First-principles data

At the PBE0-D4//rev-vdW-DF2 level, solid In(iPr-guan)2(NMe2) (molecular crystal, space group P21/c, 4 formula units per primitive cell, hypothetical packing copied from the Ga analogue) (remark: the same calculation in rev-vdW-DF2 missed its lab check on differences between like compounds) shows a static energy of sublimation ΔE$_{sub}$, phonons and molecular vibrations excluded of 108.6 kJ/mol, an approximate solid-to-gas enthalpy change at 298 K (static energy change − 2RT) of 103.7 kJ/mol and a DFT-D4 dispersion term in the electronic sublimation energy of 130.0 kJ/mol.